Computed values

r2SCAN+rVV10 gives cubic cobalt monosilicide (100) covered by orthorhombic nickel diantimonide (101) a separation work of 2.06 J/m2, a minimum distance across the interface d_min of 2.38 Å and a work function of NiSb₂ minus that of CoSi of 0.11 eV.